{"formula": "Ag1 La1 Sb1", "sg": "P6_3/mmc, hexagonal", "xc": "DFT (r2SCAN)", "volume [Å³ per atom]": 26.9}
{"formula": "Ca3Sr3As4P2", "sg": "P-62m", "xc": "DFT (r2SCAN)", "density [g/cm³]": 3.709, "mean distance to the nearest neighbour [Å]": 2.775, "lattice constant a [Å]": 8.032, "lattice constant c [Å]": 5.968, "mean distance from the Ca site to its 6 nearest neighbours [Å]": 3.070}